First-principles data

InSe2Y in R3m / BEEF-vdW / CBM effective mass: 0.51 mₑ
Cu2TiBr6 in R-3 / rVV10 (remark: doubtful) / CBM effective mass: 1.95 mₑ
CuAu-ordered silver indium selenide / TASK / CBM effective mass: 0.11 mₑ
S4Se3Zn7 in R3m / r2SCAN+D4 / CBM effective mass: 0.17 mₑ
O4Zn2Zr in Imma / DFT (LDA) / CBM effective mass: 0.36 mₑ
CaGa2N4Zn2 in Cm / DFT-PBEsol / CBM effective mass: 0.16 mₑ
Zn2GaPN4 in I-4 / optB86b-vdW+U / CBM effective mass: 0.30 mₑ
Sc4Te5Se in C2 / OFR2 (remark: doubtful) / CBM effective mass: 0.77 mₑ
LiHfRhSi in F-43m / DFT (LDA) (remark: doubtful) / CBM effective mass: 0.90 mₑ
AuGaS2 in R-3m / DFT-PBEsol / CBM effective mass: 0.24 mₑ
SrCaNBr in P-3m1 / DFT-HSE06 (remark: doubtful) / CBM effective mass: 0.74 mₑ
AlIn3P2Sb2 in Cm / DFT-r2SCAN / CBM effective mass: 0.07 mₑ